DFT results

We ran rev-vdW-DF2 on the (010) surface of HfPtSi in Pnma (7.8 Å film) (remark: doubtful: it includes the strain energy of another functional's geometry) and found that its surface energy γ is 2.56 J m⁻². When the (010) HfSnO$_4$ surface in Cmmm (10.2 Å thick layer) is calculated with DFT-LDA, the electron affinity (EA) is 6.03 eV. We ran RPBE on Al$_4$AsP$_3$ in P$\bar{4}$3m and found that its m$_h$* (harmonic average over directions) is 0.317 m_0 and its mixing enthalpy with respect to F$\bar{4}$3m AlAs and F$\bar{4}$3m AlP is 6.294 meV atom⁻¹. When a neutral missing nitrogen atom (v$_{N}$) (site 4 of 4) in MgZnSi$_2$N$_4$ in P2$_1$ (32-atom simulation cell) is calculated with HSE06@PBE, the calculated largest spacing between adjacent energy levels near the Fermi level is 1.959 eV, the calculated highest occupied to lowest unoccupied eigenvalue gap is 1.234 eV, the cell spin magnetic moment is 1 Bohr magnetons and the maximum spin magnetic moment on a single atom is 0.142 Bohr magnetons. When GaAl$_3$B$_2$N$_6$ in Cm is calculated with PET-OMAD-S+D3(BJ) (machine-learned potential), the ΔE$_f$ is -1.15 eV/atom. When the (11$\bar{2}$0) SnSiGe$_2$ surface in R3m (hydrogen-terminated film, 4.1 Å thick) is calculated with DFT (PBEsol), the ionisation energy is 4.95 eV. We ran vdW-DF2 on a zirconium-on-indium substitution (Zr$_{In}$) in AuInTe$_2$ in P3m1 (substitution level 1/9) (remark: doubtful: it includes the strain energy of another functional's geometry) and found that its substitution energy E$_{sub}$ is -0.55 eV. We ran r2SCAN meta-GGA on S substituting for Se in rock-salt PbSe in Fm-3m (1 in 16) and found that its substitution energy E$_{sub}$ is 0.03 eV.